## MgIn$_{2}$S$_{3}$ (space group P-3m1), on the lattice of MgY2S3
PBEsol results
elastic constant C33: 122.3 GPa
elastic constant C44: 40.21 GPa
Poisson's ratio (Hill average): 0.333
longitudinal speed of sound in a polycrystal: 5.032 km/s
transverse speed of sound in a polycrystal: 2.521 km/s
elastic Debye temperature: 312.6 K

## ScV$_{2}$B$_{6}$ (space group P6/mmm)
HSE12 results
elastic constant C33: 484.9 GPa
elastic constant C44: 267.2 GPa
Poisson's ratio (Hill average): 0.129
longitudinal speed of sound in a polycrystal: 11.57 km/s
transverse speed of sound in a polycrystal: 7.552 km/s
elastic Debye temperature: 1221 K

## LaPd$_{6}$Bi (space group P4/mmm)
r2SCAN results
elastic constant C33: 173.1 GPa
elastic constant C44: 52.81 GPa
Poisson's ratio (Hill average): 0.349
longitudinal speed of sound in a polycrystal: 4.050 km/s
transverse speed of sound in a polycrystal: 1.950 km/s
elastic Debye temperature: 249.3 K

## PbBiPO$_{6}$ (space group P312), on the lattice of BaBiPO6
PBEsol results
elastic constant C33: 94.24 GPa
elastic constant C44: 21.01 GPa
Poisson's ratio (Hill average): 0.330
longitudinal speed of sound in a polycrystal: 4.182 km/s
transverse speed of sound in a polycrystal: 2.106 km/s
elastic Debye temperature: 288.1 K

## CsNa$_{2}$AsSe$_{4}$ (space group I-42m), on the lattice of CsNa2SbSe4
PBEsol results
elastic constant C33: 19.89 GPa
elastic constant C44: 6.14 GPa
Poisson's ratio (Hill average): 0.289
longitudinal speed of sound in a polycrystal: 2.655 km/s
transverse speed of sound in a polycrystal: 1.447 km/s
elastic Debye temperature: 150.0 K

## Ni$_{12}$AlSb$_{3}$ (space group P4/mmm)
r2SCAN results
elastic constant C33: 271.1 GPa
elastic constant C44: 100.2 GPa
Poisson's ratio (Hill average): 0.308
longitudinal speed of sound in a polycrystal: 5.702 km/s
transverse speed of sound in a polycrystal: 3.002 km/s
elastic Debye temperature: 434.7 K

## ZrAgGe2 (space group P4/nmm)
PBEsol results
elastic constant C33: 174.1 GPa
elastic constant C44: 74.30 GPa
Poisson's ratio (Hill average): 0.263
longitudinal speed of sound in a polycrystal: 5.118 km/s
transverse speed of sound in a polycrystal: 2.901 km/s
elastic Debye temperature: 369.6 K

## Hf5MoNi4 (space group P4/mmm)
r2SCAN results
elastic constant C33: 220.9 GPa
elastic constant C44: 47.95 GPa
Poisson's ratio (Hill average): 0.362
longitudinal speed of sound in a polycrystal: 4.236 km/s
transverse speed of sound in a polycrystal: 1.971 km/s
elastic Debye temperature: 260.7 K

## CsNa$_{2}$TaSe$_{4}$ (space group I-42m)
r2SCAN results
elastic constant C33: 24.73 GPa
elastic constant C44: 5.65 GPa
Poisson's ratio (Hill average): 0.329
longitudinal speed of sound in a polycrystal: 2.657 km/s
transverse speed of sound in a polycrystal: 1.341 km/s
elastic Debye temperature: 139.1 K

## Sc4As2PSe (space group P4/mmm)
HSE06 results
elastic constant C33: 216.4 GPa
elastic constant C44: 54.10 GPa
Poisson's ratio (Hill average): 0.221
longitudinal speed of sound in a polycrystal: 6.348 km/s
transverse speed of sound in a polycrystal: 3.798 km/s
elastic Debye temperature: 462.2 K

## MgTiRh4Zn2 (space group P4/mmm)
PBEsol results
elastic constant C33: 252.0 GPa
elastic constant C44: 101.5 GPa
Poisson's ratio (Hill average): 0.307
longitudinal speed of sound in a polycrystal: 5.619 km/s
transverse speed of sound in a polycrystal: 2.967 km/s
elastic Debye temperature: 412.9 K

## TaSe$_{2}$ (space group R-3m)
r2SCAN+D3(BJ) results
elastic constant C33: 50.59 GPa
elastic constant C44: 10.80 GPa
Poisson's ratio (Hill average): 0.237